Calculated properties

crystal	space group	system	theory	result
Nb$_4$N$_3$	Fmmm	-	PW91	D(E) averaged from about 0.4 eV below to about 0.4 eV above E$_F$ 0.385 states/eV per atom
ordered Hf$_{0.5}$Ti$_{0.5}$Ga$_2$	I$\bar{4}$m2	-	PBE	D(E) averaged from about 0.4 eV below to about 0.4 eV above E$_F$ 0.389 states/eV per atom
L12 NiPt3	Pm-3m	-	r²SCAN	D(E) averaged from about 0.4 eV below to about 0.4 eV above E$_F$ 1.208 states/eV per atom; spin polarisation near the Fermi level -39.51 %; maximum spin magnetic moment on a single atom 0.958 Bohr magnetons
Ag$_3$Al$_5$	Amm2	neutral point defect V$_{Al}$ (site 1 of 4), 32-atom supercell	PBEsol	D(E) averaged from about 0.4 eV below to about 0.4 eV above E$_F$ 0.335 states/eV per atom